Calculated properties

MACE-MPA-0 (machine-learned potential) predicts that the (001) face of CoMn₂ (I4₁/amd) (15.6 Å film) (remark: not the ground state) has a surface energy σ of 2.3 J m-2.
r2SCAN gives the (010) face of CuFe₅Ni₆ (Cmmm) (15.8 Å film) a surface energy σ of 2.5 J m-2.
PBEsol gives the (10-10) face of hexagonal O₈U₃ (11.7 Å film) a surface energy σ of 0.8 J m-2.
r2SCAN gives the (11-20) face of CoCuIrRh (P3m1) (4.0 Å film) (remark: doubtful) a surface energy σ of 2.5 J m-2.
HSE06 gives the (101) surface of TaAu (P4/mmm) (11.8 Å film) (remark: doubtful: it includes the strain energy of another functional's geometry) a surface energy σ of 1.9 J m-2.
HSE06 gives the (100) face of MgO₆Zn₅ (C2/m) (19.1 Å film) a surface energy σ of 0.7 J m-2.
optB88-vdW gives the (110) face of CHfNTi (P4/mmm) (4.4 Å film) (remark: doubtful: it includes the strain energy of another functional's geometry) a surface energy σ of 1.9 J m-2.
r²SCAN+D3(BJ) predicts that the (10-10) face of Ag₅Cu₄ (P31m) (8.3 Å film) has a surface energy σ of 1.6 J m-2.
PBEsol gives the (010) face of CuGa₂Sc (Cmcm) (9.6 Å film) a surface energy σ of 1.3 J m-2.
MACE-MPA-0 (machine-learned potential) predicts that the (010) surface of Cd4HgSeTe4 (Cm) (9.1 Å film) has a surface energy σ of 0.2 J m-2.
MACE-MPA-0 (machine-learned potential) gives the (010) face of CoNb₂Si₂ (C2/m) (5.5 Å film) a surface energy σ of 2.5 J m-2.
SevenNet-0 (machine-learned potential) predicts that the (100) face of Au₂SrZn₂ (I4/mmm) (6.3 Å film) has a surface energy σ of 0.6 J m-2.